We ran MACE-MPA-0 (machine-learned potential) on orthorhombic TaCu (Cmme, No. 67) (fixed TaAu cell) and found that its compression modulus is 48 GPa.
We ran PET-OMat-S (machine-learned potential) on monoclinic K3Ag2AuAs2 (C2/m, No. 12) (under biaxial strain of -2.4% in the (001) plane) and found that its atomic volume is 28.1 Å³ per atom.
We ran HSE06 hybrid DFT on cubic TaPt3 (Pm-3m, No. 221) (under biaxial strain of -2% in the (110) plane) and found that its calculated VBM–CBM gap is 0.00 eV.
When monoclinic TiTaO4 (C2/m, No. 12) is calculated with DFT-LDA, the net spin moment is 0.06 μB per atom.
We ran DFT (PBEsol) on monoclinic La2Fe2SiGe3 (Cm, No. 8) and found that its calculated VBM–CBM gap is 0.00 eV.
When orthorhombic ZrPtSi (Pnma, No. 62) (uniaxial strain ε = +2.4% along [100]) is calculated with r2SCAN meta-GGA, the maximum distance from Pt to its first-shell neighbors is 2.632 Å and the average Poisson strain is -0.664 %.
When LaAu2Li2 (I4/mmm) (+0.8% biaxial strain in the (001) plane) is calculated with PBEsol+D3(BJ), the calculated VBM–CBM gap is 0.00 eV.
When tetragonal Tl2TeCl4Br2 (I4/mmm, No. 139) is calculated with DFT (PBEsol) (remark: without LO-TO splitting), the highest optical phonon frequency at Γ is 283 cm^-1.
When BeMn3Te4 (P-4m2) is calculated with HSE06 hybrid DFT, the maximum atom-resolved spin moment is 4.469 μ_B.
We ran SCAN on trigonal Co2AgCuAl6 (P3m1, No. 156) and found that its density of states within about 0.2 eV of the Fermi energy is 0.340 states/eV per atom.
We ran PBEsol+SOC on SrSiS3 (Pm-3m) and found that its density of states within about 0.2 eV of the Fermi energy is 0.395 states/eV per atom.
We ran r2SCAN meta-GGA on cubic Lu2Si2O7 (Fd-3m, No. 227) and found that its crystal density is 7.957 g cm⁻³, its mean nearest-neighbour (NN) spacing is 1.882 Å, its unit-cell edge length a is 9.528 Å and its average Lu-site bond length (2 nearest neighbors) is 2.063 Å. Experiment gives Lu2Si2O7 (thortveitite type, monoclinic, C2/m) a density of 6.23 g/cm³.